Crystal	Symmetry	System	Functional	Remark	Result
C3Mg2N6Zn	C2/m, monoclinic	-	G0W0+BSE	-	Eb^exc of the direct-exciton ground state 1.052 eV; lowest dipole-allowed exciton energy 4.586 eV; refractive index at λ = 589 nm from the Bethe–Salpeter equation 1.916
Al3CuNiPt	Amm2, orthorhombic	-	DFT-PBEsol	without LO-TO splitting	maximum zone-center phonon frequency (no LO-TO splitting) 369 1/cm
Be2CdS2Se	Imm2, orthorhombic	-1.6% [100] uniaxial strain	DFT-PBEsol	-	lowest zone-center optical phonon frequency (negative if imaginary) 80.89 1/cm; ⟨ε∞⟩ 6.287; mean long-wavelength refractive index 2.507
Co2NbRu	P4/mmm, tetragonal	-	HSE12s	-	theoretical band-gap energy 0.0 eV